## low-density amorphous structure of InGaZnO4 at 5.53 grams per cubic centimetre, O atom (of a hydroxyl; neighbours Ga at 2.12 Å (which has 5 O), In at 2.23 Å (6 O), In at 2.27 Å (5 O); H at 0.964 Å; 0.96 Å from the defect) at interstitial H (charge +1; as a hydroxyl; nearest metals In at 2.6 Å, Ga at 2.6 Å, In at 3.0 Å, Ga at 3.0 Å and Zn at 3.5 Å)
LAK ΔSCF on r²SCAN geometries results
remark: a learned potential made the glass; includes a lasting rearrangement of the glass; without the cell's charged background, about 0.2 eV higher per unit of positive charge
XPS chemical shift ΔE_b of the O 1s level relative to its mean in the defect-free film: 1.65 eV